## reactant complex of the gas-phase oxidative addition Ir(acac)(CO) + GeH4 → IrH(GeH3)(acac)(CO), singlet; acac: acetylacetonate
ωB97X-D3(BJ) results
Ge-H distance (bond that the reaction breaks): 1.53 Å
Ge-H Mayer bond order (bond that the reaction breaks): 0.94
Ir-Ge distance (bond that the reaction forms): 3.54 Å
Ir-Ge Mayer bond order (bond that the reaction forms): 0.09
Ir-H distance (bond that the reaction forms): 3.32 Å
Ir-H Mayer bond order (bond that the reaction forms): 0.00

## bimolecular oxidative-addition reaction between RhCl3(g) and GeH4(g) producing RhH(GeH3)Cl3(g)
ωB97X-D3(BJ) results
remark: a species has a lower, rearranged form
Ge-H distance (broken bond, in the product): 2.13 Å
Ge-H Mayer bond order (broken bond, in the product): 0.09
Rh-Ge distance (new bond in the product): 2.52 Å
Rh-Ge Mayer bond order (new bond in the product): 0.54
Rh-H distance (new bond in the product): 1.50 Å
Rh-H Mayer bond order (new bond in the product): 0.80

## first intermediate in the aqueous cleavage of the Ge-H bond of GeH2(GeH3)-H (a cluster model of germanium) by NH2O⁻, 3 further explicit waters, etchant at 1 mol/L, associative path; at this point: adduct
B3LYP-D4/C-PCM results
Ge-H distance (bond to the leaving group): 1.653 Å
Ge-O distance (new bond): 2.193 Å
angle between the new bond and the bond to the leaving group: 175 degrees

## transition state for the gas-phase protolysis reaction GeH3OCH3 + CH3OH → GeH2(OCH3)2 + H2, singlet path
ωB97X-D3(BJ) results
Ge-H distance (breaking bond): 1.92 Å
Ge-H Mayer bond order (breaking bond): 0.49
H-O distance (breaking bond): 1.14 Å
H-O Mayer bond order (breaking bond): 0.51
Ge-O distance (forming bond): 1.98 Å
Ge-O Mayer bond order (forming bond): 0.54

## bimolecular oxidative-addition reaction between MoCl4(g) and GeH4(g) producing MoH(GeH3)Cl4(g)
ωB97X-D3(BJ) results
Ge-H distance (broken bond, in the product): 2.25 Å
Ge-H Mayer bond order (broken bond, in the product): 0.05
Mo-Ge distance (new bond in the product): 2.60 Å
Mo-Ge Mayer bond order (new bond in the product): 0.79
Mo-H distance (new bond in the product): 1.62 Å
Mo-H Mayer bond order (new bond in the product): 0.86